Computed values

compound & space group & case & theory & remark & result \\
\hline
ordered Ge₀.₅Sn₀.₅ & Pmna & - & DFT (PBEsol) & metallic, and in good metals electrons carry most of the heat; the lattice part leaves out scattering by electrons, so may be too high & lowest optical phonon frequency at Γ (imaginary shown as negative) 33.18 cm-1; lattice thermal conductivity at 300 K, averaged over x, y and z 9.828 W/m·K; orientation-averaged phonon thermal conductivity at 300 K for isotopically pure material 10.25 W/m·K \\
Y3IrZn2 & P4/mmm & - & DFT (PBEsol) & - & average volume per atom 21.0 Å³/atom \\
Hf4InSnN2 & P-6m2 & - & PET-OMat-S (machine-learned potential) & - & lowest optical phonon frequency at Γ (imaginary shown as negative) 49.57 cm-1 \\
MoPt2Au & P4/mmm & on the lattice of MoPt2Cu & HSE06 hybrid DFT & - & calculated bandgap 0.00 eV \\
Li₃Te & Pm3̄m & in the unit cell of Ag₃Te & DFT-LDA & - & density of states within about 0.2 eV of the Fermi energy 0.185 states/eV per atom \\
ordered In₀.₈Ga₀.₂P₀.₆Sb₀.₄ & R3m & pressure: 2 GPa & r2SCAN meta-GGA & - & relative change in volume ΔV/V_0 -3.292 % \\
AgCaAs & F4̄3m & - & r2SCAN meta-GGA & doubtful: the gap is so narrow that the bands may be crossed or inverted & calculated bandgap 0.06 eV \\
Ni₂Al₃ & Immm & - & PET-OMat-S (machine-learned potential) & - & average volume per atom 13.4 Å³/atom \\
In₅N₂As₃ & Imm2 & - & MACE-MPA-0 (machine-learned potential) & - & average volume per atom 23.1 Å³/atom \\
CdPb₃Te₄ & Pmmm & biaxially strained by -2% in the (001) plane & r2SCAN meta-GGA & - & average volume per atom 32.3 Å³/atom \\
ordered ZnS₀.₂Te₀.₈ & I4̄m2 & - & r2SCAN meta-GGA & - & lowest optical phonon frequency at Γ (imaginary shown as negative) 45.21 cm-1; lattice thermal conductivity at 300 K, averaged over x, y and z 9.563 W/m·K; in-plane (⊥ c) lattice thermal conductivity at 300 K 10.80 W/m·K; orientation-averaged phonon thermal conductivity at 300 K for isotopically pure material 9.846 W/m·K \\
Ti3MoC2As2 & P3m1 & - & HSEsol+SOC & - & calculated bandgap 0.00 eV \\
RbNa2SbSeS3 & Cm & on the lattice of CsNa2SbSeS3 & HSE06 hybrid DFT & - & calculated bandgap 3.13 eV \\
Al₃GaIn₃Sb₇ & R3m & - & PBE0-1/3+SOC & - & calculated bandgap 1.46 eV \\
Ga₂AgNaS₄ & I4̄2m & - & DFT (PBEsol) & - & effective mass of electrons 0.20 m_e \\
Cd3Hg2S5 & R3m & - & DFT (PBEsol) & doubtful & lattice thermal conductivity at 300 K, averaged over x, y and z 2.259 W/m·K; in-plane (⊥ c) lattice thermal conductivity at 300 K 2.724 W/m·K; orientation-averaged phonon thermal conductivity at 300 K for isotopically pure material 2.304 W/m·K \\